Computed values

Compound  Symmetry  Method  Remark  Result
Pr3SbTe2  Immm  PBEsol  4f moments left out  net magnetic moment 0.00 μB per atom
Mg2O5Sr3  Immm  r²SCAN  -  electronic permittivity 3.64; lowest optical vibration at Γ -149 cm⁻¹; highest vibration at Γ, with the longitudinal shift 665 cm⁻¹
ordered InSe0.5S0.5  P3m1  an independent-particle absorption spectrum (r2SCAN, shifted to HSE06's gap)  -  theoretical height of the onset of absorption above the band gap 1.04 eV; birefringence at 589 nm 0.022; refractive index at 589 nm 3.52
NiPZr2  P2_1/m  r²SCAN  -  density 6.76 g/cm³; energy above competing phases -34 meV/atom; cohesive energy 5.93 eV/atom; states at Fermi level 0.59 per eV per atom